Simulation summary

Li₃Cd (Fm-3m, No. 225) (using the Li₃Au cell parameters) was studied in PBE+D4, where its elastic constant C44 equals 28.60 GPa and its Poisson's ratio (Hill average) equals 0.363.